monoclinic ZrO2 in P21/c, vacancy of Zr, charge -1, spin 1/2, about C1 symmetry, nucleus: Zr with 7 O at 2.03 to 2.29 Å, 3.13 Å from the atom with the most spin by PBEsol on HSE06 geometries (remark: the state is in doubt; the isotropic part lacks core polarization) -> ⁹¹Zr anisotropic hyperfine coupling constant b (A∥ = a + 2b) -0.68 MHz